formula & space group & system & theory & nearest-neighbor distance of Ti at the dislocation core, charge state 0 [angstrom] & q_Löwdin(Ti) at the dislocation core, defect charge q = 0 [e] & m$_{Hirshfeld}$(Ti) at the dislocation core, q = 0 [Bohr magnetons] & distance r from the core center, most stable site, charge state 0 [angstrom] & percentage excess in Voronoi volume, in the pristine core, at its preferred site in charge state 0 [%] \\
\hline
aluminum nitride (AlN) & P6$_3$mc & titanium on the aluminum sublattice at a threading screw dislocation with b = [0001], screw dislocation, b = [0001], line parallel to b, lowest-energy core configuration found, 1 defect per 10.0 Å of dislocation length & DFT (r2SCAN) & 2.10 & 1.31 & 0.86 & 1.9 & 18.8 \\